DFT results

Rb6OTe2 (No. 225) | LDA | volume 33.9 Å³ per atom